{"compound": "ordered CdSe0.5S0.5", "space_group": "P3m1", "method": "DFT (r2SCAN)", "optical dielectric constant calculated with r2SCAN": 5.89}
{"compound": "zinc-blende magnesium selenide", "experiment": "band gap = 4.05 eV (zinc blende, 300 K)", "method": "DD-r2SCANH with spin-orbit coupling", "calculated band gap [eV]": 4.5}
{"compound": "zinc-blende GaN", "space_group": "F-43m", "system": "interstitial Cl", "method": "the study of a defect (r2SCAN, against HSE06's band edges)", "defect formation enthalpy at mid-gap E_F under the growth conditions most favourable to the defect [eV]": 8.10, "ΔE_f of the interstitial (E_F at mid-gap, μ of the pure element) [eV]": 6.41}
{"compound": "Ca8In3", "space_group": "P-1", "system": "(001) face", "method": "DFT (r2SCAN)", "remark": "on the first side of (001), next to Ca", "energy barrier for dissociating gaseous H2 on the surface (r²SCAN) [eV]": 0.064, "r2SCAN TS energy for H2 dissociation relative to the gas-phase molecule and clean surface [eV]": 0.06}
{"compound": "CsCl-type osmium monosilicide", "method": "DFT (r2SCAN)", "modulus of rigidity [GPa]": 142, "E-modulus [GPa]": 372}
{"compound": "Ca2Co3O8", "space_group": "C2/m", "method": "DFT (r2SCAN)", "remark": "the magnetic order is undecided", "maximum local magnetic moment [Bohr magnetons]": 0.71, "spontaneous magnetization [T]": 0.24}
{"compound": "Sc4Hf12ON15", "space_group": "Im-3m", "system": "non-spin-polarized", "method": "DFT (r2SCAN)", "mass density [g cm⁻³]": 11.48, "cohesion energy [eV/atom]": 7.26, "density of states at the Fermi level [per eV per atom]": 0.261}
{"compound": "LiAg3O2", "space_group": "Ibam", "system": "(110) surface", "method": "DFT (r2SCAN)", "remark": "from the mean of two faces 0.5 eV apart", "electron affinity E_ea calculated with a semilocal XC functional [eV]": 4.02, "semi-local DFT ionization potential (IP) [eV]": 5.06}